Calculated properties

We ran r²SCAN ΔSCF on r²SCAN+rVV10 geometries on a Cl atom (in Cl3Ti; bonded to Ti, and to 2 Zr of the surface) of the adsorbed product of the step TiCl3* → TiCl2* + Cl* (earlier: TiCl4 dissociates at its bond to Cl) on pristine (-111) facet of m-ZrO2 (adsorbed at an areal density of 0.75/nm²) (remark: its lab check passed, but had no case like this; the product may have lower forms) and found that its EB(Cl 2p3/2) (adsorbate-free surface E_vac = 0, calibrated to one experimental line) is 203.53 eV.
We ran r²SCAN ΔSCF on r²SCAN+rVV10 geometries on a Cl atom (bonded to Hf of the surface) of reacted PCl3 (split into Cl2P (on Hf and O) and Cl (on Hf)) on hydroxylated (-111) face of monoclinic-phase HfO2 bearing 2.3 terminal and 2.3 bridging OH groups per square nanometer (adsorbed at an areal density of 0.76/nm²) (remark: its lab check passed, but had no case like this; other products may be lower) and found that its EB(Cl 2p3/2) (adsorbate-free surface E_vac = 0, calibrated to one experimental line) is 202.78 eV.